Simulation summary

## PbSiGe4 (No. 9)
SCAN results
remark: doubtful: it includes the strain energy of another functional's geometry
energy of mixing ΔE_mix (reference states: PbGe2 and SiGe2, both in space group Imm2): 20.45 meV atom⁻¹